DFT results

Formula; System; Functional; Remark; Result
TiN (100), bare; "reaction Hf(NMe2)4 → C8H23HfN4* + H* (by C-H scission, on the surface's metal atoms; Hf(NMe2)4 = tetrakis(dimethylamido)hafnium) at a full inhibitor layer of butanethiol (bound by BuSH → C4H9S* + ½ H2; 5.6 per nm²), 1.78 nm² surface unit cell"; optB88-vdW//r2SCAN+rVV10; "not checked against measurements; from a constrained structure, not a true saddle; the inhibitors move aside, over an unknown barrier; the reference layer relaxed to a lower form"; "transition-state energy (relative to the separated reactants) 4.89 eV; shift of the transition-state energy by the inhibitor (inhibited less uninhibited surface, each at its best site) 6.67 eV"
amorphous SiO₂ surface with an OH density of 4.1 nm⁻²; "reaction O-H* + MoCl5 → O-MoCl4* + HCl at a full inhibitor layer of pivalic acid (bound by tBuCOOH + OH* → C5H9O2* + H2O; 2.8 per nm²), less one molecule per cell,, 1.45 nm² surface unit cell"; optB88-vdW//r2SCAN+rVV10; "not checked against measurements; one patch of a glass that a learned potential made; the slab has a lower form"; "transition-state energy (relative to the separated reactants) -0.13 eV; activation barrier (from the adsorbed state) 1.06 eV; shift of the transition-state energy by the inhibitor (inhibited less uninhibited surface, each at its best site) 0.49 eV; reaction energy (from the separated reactants to the adsorbed products) -0.55 eV; reaction energy (from the separated reactants to the separated products) -0.17 eV"